Simulation summary

DFT (r2SCAN) gives CaPbSn2O6 [Pmm2] a lattice parameter along the a axis of 4.044 angstrom, a b-axis lattice constant of 8.112 angstrom, a unit cell dimension c of 4.116 angstrom, a density of 7.141 g/cm3, an average nearest-neighbor distance of 2.122 angstrom and a shortest interatomic distance involving Pb of 2.533 angstrom.
SevenNet-0 (machine-learned potential) predicts that BAl4NAs4 [No. 44] (remark: without LO-TO splitting) has an ω_max(Γ) of 634 cm⁻¹.
DFT-PBEsol gives Au3Mg4 [I4/mmm] a volume of 18.2 Å^3/atom.
rigid-ion Morse (force field) predicts that Ba3SnO5 [No. 215] (remark: doubtful: the cell is unstable against strain in DFT) has a B_0 of 51 GPa.
PET-OMat-S (machine-learned potential) predicts that Fe7Ir [P4/mmm] has a B_0 of 147 GPa.
MS2 predicts that CsTlCl3 [No. 221] has a near-Fermi-level density of states (DOS, window half-width ≈ 0.2 eV) of 0.197 states/eV per atom.
DFT (r2SCAN) gives Ba2Sr2Zn [No. 139] a near-Fermi-level density of states (DOS, window half-width ≈ 0.2 eV) of 1.172 states/eV per atom.
SevenNet-l3i5 (machine-learned potential) predicts that CsErCdTe3 [No. 63] (-0.75% uniaxial strain parallel to [001]) has an E_strained − E_unstrained of 0.256 meV/atom and a stress along the uniaxial loading direction (positive for tension) of -0.280 GPa.